Computed values

Q: What does HISS give for tetragonal CoPtNi2Si4 in I4mm, tetragonal (I4mm ordering, 20% unlike pairs) (remark: doubtful: it includes the strain energy of another functional's geometry)?
A: The energy difference ΔE with respect to the I4mm arrangement having 100% dissimilar-atom pairs is 3.041 meV/atom.